[PBEsol ΔSCF on r2SCAN+rVV10 geometries] hydroxyl-terminated wurtzite ZnO(0001) with bridging OH at a surface density of 5.6 nm⁻², surface Zn atom (bonded to 4 O; 1.3 Å below the adsorbate-free surface's top heavy atom; one of 4 alike) beside intact adsorbed C2H4, θ = 0.92 nm⁻² (remark: the slab has an unscreened polarization field; the slab's own field lowers the top's lines by roughly 0.2 eV against the substrate's; its calibration, in a metal, may not carry over; a bond of the surface opens): core-level Zn 2p3/2 binding energy (from the vacuum level of the adsorbate-free surface, calibrated to one measured line) = 1024.47 eV